Computed values

monoclinic TiFeBi2O6 [Pm]; r2SCAN+U; energy above hull: 46 meV/atom; density: 7.30 g/cm³; formation energy with spin-orbit coupling: -1.874 eV/atom
tetragonal AgPd6Cr [P4/mmm]; DFT-r2SCAN; volume: 15.1 Å³/atom
antiperovskite TlSm3C; DFT-r2SCAN; volume: 25.6 Å³/atom
C7H10ClN3O3S [P-1]; DFT-r2SCAN; r2SCAN gap without the coupling: 3.98 eV